First-principles data

orthorhombic HfSi6Ta2 in #21 was studied in DFT-r2SCAN, where its density of states within about 0.2 eV of the Fermi level equals 0.197 states/eV per atom.
Within DFT-PBE, orthorhombic GeNiPtSi in #31 is found to have a density of states within about 0.2 eV of the Fermi level of 0.270 states/eV per atom.
Within DFT-r2SCAN, the (100) surface of tetragonal SiTiY in #129 (film 4.0 angstroms in thickness) is found to have a density of states within about 0.2 eV of the Fermi level of 0.565 states/eV per atom, a spin polarisation near the Fermi level of 3.08 % and a largest spin moment on one atom of 0.926 μB.
Within PBE+rVV10L, monoclinic GaTaTe4 in #10 is found to have a density of states within about 0.2 eV of the Fermi level of 0.513 states/eV per atom.
Within DFT-PBE, the (11-20) surface of rhombohedral ordered Hf0.5Ti0.5H2 in #166 (film 9.9 angstroms in thickness) is found to have a density of states within about 0.2 eV of the Fermi level of 0.468 states/eV per atom.
Within vdW-DF-C09, TaWSi4 in Cmmm is found to have a density of states within about 0.2 eV of the Fermi level of 0.231 states/eV per atom.
The (110) surface of tetragonal ordered Hf0.5Zr0.5N in #123 (film 4.6 angstroms in thickness) was studied in DFT-PBEsol, where its density of states within about 0.2 eV of the Fermi level equals 0.500 states/eV per atom.
A (010)-cut slab of O4RuW (approximately 14 Å in thickness, {110}-oriented with respect to the parent tetragonal axes) was studied in r²SCAN+SOC, where its density of states within about 0.2 eV of the Fermi level equals 0.371 states/eV per atom.
Within DFT-PBE, the (001) surface of FeCoNi in P2/m (12.2 Å film) is found to have a density of states within about 0.2 eV of the Fermi level of 0.926 states/eV per atom, a spin polarisation near the Fermi level of -67.45 % and a largest spin moment on one atom of 2.864 μB.
Within DFT-PBE, the (100) surface of tetragonal molybdenum diarsenide (MoAs2) in #139 (film 8.4 angstroms in thickness) is found to have a density of states within about 0.2 eV of the Fermi level of 0.778 states/eV per atom.
Within DFT-PBE, the (101) surface of tetragonal In2Ni in #140 (film 8.4 angstroms in thickness) (remark: doubtful) is found to have a density of states within about 0.2 eV of the Fermi level of 0.626 states/eV per atom.
The (110) surface of IrWO5 in Amm2 (4.1 Å film) was studied in DFT-PBE, where its density of states within about 0.2 eV of the Fermi level equals 0.399 states/eV per atom.
Pt2Mo-type Ni2V was studied in r²SCAN+rVV10, where its density of states within about 0.2 eV of the Fermi level equals 0.811 states/eV per atom and its mean Fermi velocity equals 3.652 10⁵ m/s.
The (10-10) surface of hexagonal PtSiV in #194 (film 7.3 angstroms in thickness) was studied in DFT-PBEsol, where its density of states within about 0.2 eV of the Fermi level equals 0.916 states/eV per atom and its largest spin moment on one atom equals 0.000 μB.
Within DFT-PBE, the (001) surface of In in Im-3m (5.7 Å film) is found to have a density of states within about 0.2 eV of the Fermi level of 0.603 states/eV per atom.
tetragonal Ru2TaV in #123 was studied in DFT-PBEsol, where its density of states within about 0.2 eV of the Fermi level equals 0.960 states/eV per atom and its mean Fermi velocity equals 3.537 10⁵ m/s.
The (010) surface of TaNbN2 in Pmm2 (4.4 Å film) was studied in DFT-PBEsol, where its density of states within about 0.2 eV of the Fermi level equals 0.963 states/eV per atom.
A (10-10)-cut slab of niobium(III) nitride (NbN) (about 8 Å thick, with tantalum in place of the outermost niobium) was studied in DFT-PBE, where its density of states within about 0.2 eV of the Fermi level equals 0.483 states/eV per atom.
hexagonal N2TaW in #187 was studied in rev-vdW-DF2, where its density of states within about 0.2 eV of the Fermi level equals 0.429 states/eV per atom and its mean Fermi velocity equals 5.345 10⁵ m/s.
The (010) surface of orthorhombic CoNiSi in #62 (film 7.3 angstroms in thickness) was studied in DFT-PBEsol, where its density of states within about 0.2 eV of the Fermi level equals 1.008 states/eV per atom.
tetragonal ordered Si1.5Ge0.5C in #119 was studied in revPBE+D3(BJ), where its density of states within about 0.2 eV of the Fermi level equals 0.188 states/eV per atom.
The (001) surface of monoclinic Al4Ni3 in #12 (film 12.4 angstroms in thickness) was studied in DFT-r2SCAN, where its density of states within about 0.2 eV of the Fermi level equals 0.499 states/eV per atom.
The (110) surface of orthorhombic Fe2PdPt in #47 (film 8.7 angstroms in thickness) was studied in DFT-PBEsol, where its density of states within about 0.2 eV of the Fermi level equals 0.905 states/eV per atom and its largest spin moment on one atom equals 3.066 μB.
A (111)-cut slab of titanium(II) hydride (TiH2) (about 8 Å thick, with chlorine in place of the outermost hydrogen) was studied in optB86b-vdW, where its density of states within about 0.2 eV of the Fermi level equals 0.425 states/eV per atom.